Simulation summary

Compound & Case & Theory & Remark & Result \\
\hline
thermal ALD of Mo on Mo(110) from MoCp2Cl2, then HCOOH & doses: 10 Pa for 2 s then 100 Pa for 10 s, with 5 s purges & a mean-field microkinetic model on optB88-vdW//rev-vdW-DF2 (worse than guessing on published processes) & this model missed its lab check; the precursor already loosens a ligand as it lands; the model has no sink for the precursor's carbon, so any that stays limits growth; saturation is unsure, as dense layers rebuild the surface; no growth of Mo, with solid MoO2 favoured; that may be false, as this functional puts deposition too far uphill & net Mo growth per cycle at 400 °C 0.00 atoms/nm² \\
thermal ALD of Mo2N on Mo/N-terminated β-Mo2N(001) from Mo(N(CH3)2)4, then NH3 & doses: 10 Pa for 2 s then 100 Pa for 10 s, with 5 s purges & a mean-field microkinetic model on rev-vdW-DF2 (worse than guessing on published processes) & this model missed its lab check; the model lacks some of a nitride's states, so a lack of growth may be false; the model has no sink for the precursor's carbon, so any that stays limits growth; saturation is unsure, as dense layers rebuild the surface; no growth of Mo2N, with solid C favoured; that may be false, as this functional puts deposition too far uphill & net Mo growth per cycle at 100 °C 0.00 atoms/nm²; net N growth per cycle at 100 °C 0.00 atoms/nm²; net Mo growth per cycle at 200 °C 0.00 atoms/nm²; net N growth per cycle at 200 °C 0.00 atoms/nm²; net Mo growth per cycle at 300 °C 0.012 atoms/nm²; net N growth per cycle at 300 °C 0.012 atoms/nm² \\
Mo5Si3 thermal ALD with alternating Mo(CO)6 and Si3H8 pulses, Mo(CO)6 first, on Si-terminated Mo5Si3(110) & doses: 10 Pa for 2 s then 100 Pa for 10 s, with 5 s purges & a mean-field microkinetic model on r2SCAN+rVV10//rev-vdW-DF2 (worse than guessing on published processes) & this model missed its lab check; growth from the precursor alone may be false; the model has no sink for the precursor's carbon, so any that stays limits growth; unlimited, CVD-like growth from an endless supply of gas, off the film's composition & net Mo growth per cycle at 400 °C 0.21 atoms/nm²; net Si growth per cycle at 400 °C 0.43 atoms/nm² \\
thermal ALD of MoSi2 on Si-terminated hexagonal MoSi2(10-11) from MoCl4, then SiH2I2 & doses: 10 Pa for 2 s then 100 Pa for 10 s, with 5 s purges & a mean-field microkinetic model on r2SCAN+rVV10//rev-vdW-DF2 (worse than guessing on published processes) & this model missed its lab check; some by-products' volatility is assumed; saturation is unsure, as dense layers rebuild the surface; no growth of MoSi2; that may be false, as this functional puts deposition too far uphill & net Mo growth per cycle at 100 °C 0.00 atoms/nm²; net Si growth per cycle at 100 °C 0.0063 atoms/nm² \\